Within DFT (PBEsol), Fe2Co3Ga (space group P-3m1) is found to have a density of 8.90 g/cm^3, a ΔE vs. competing phases of 1 meV per atom and a N(E_F) of 0.35 per eV per atom. La24GaTi7O48 (space group Cm) was studied in HSE06 hybrid DFT, where its density equals 5.84 g/cm^3 and its ΔE vs. competing phases equals 92 meV per atom. Within r2SCAN+rVV10, BaCuTe2 (space group P21/c) is found to have a density of 6.45 g/cm^3, a ΔE vs. competing phases of 74 meV per atom, a cohesion energy of 3.86 eV per atom and a N(E_F) of 0.11 per eV per atom. Within r2SCAN meta-GGA, Ti4MoBC4 (space group I4/m) is found to have a density of 5.58 g/cm^3, a cohesion energy of 6.89 eV per atom and a N(E_F) of 0.286 per eV per atom. Within r2SCAN meta-GGA, MgGa2SiN4 (space group I-42m) is found to have a density of 4.70 g/cm^3, a ΔE vs. competing phases of 29 meV per atom and a cohesion energy of 4.88 eV per atom. Mn3FeAl4 (space group P4/mmm) was studied in r2SCAN meta-GGA, where its density equals 5.01 g/cm^3, its ΔE vs. competing phases equals 14 meV per atom, its cohesion energy equals 3.89 eV per atom and its N(E_F) equals 0.48 per eV per atom. Within r2SCAN meta-GGA, Ta2Nb3 (space group I4/mmm) is found to have a density of 11.81 g/cm^3, a ΔE vs. competing phases of 6 meV per atom, a cohesion energy of 7.04 eV per atom and a N(E_F) of 1.35 per eV per atom. Within r2SCAN+rVV10, Pr5UN6 (space group C2/m) is found to have a density of 8.46 g/cm^3, a ΔE vs. competing phases of -22 meV per atom and a N(E_F) of 0.29 per eV per atom.